DFT results

1. wurtzite AlN (space group P63mc), Ga on Al's site next to interstitial N, charge +1, spin 1, about Cs symmetry, nucleus: N with 1 N at 1.27 Å and 2 Al at 1.88 Å, part of the defect, 1.27 Å from the atom with the most spin: DD-PBE0 on HSE06 geometries ¹⁴N isotropic hyperfine coupling constant 9.42 MHz, ¹⁴N dipolar HFCC A_dip (A∥ = A_iso + 2A_dip) 12.1 MHz, ¹⁴N nuclear quadrupole coupling constant -1.45 MHz, N↑ − N↓ in the atom's Voronoi cell 0.780 electrons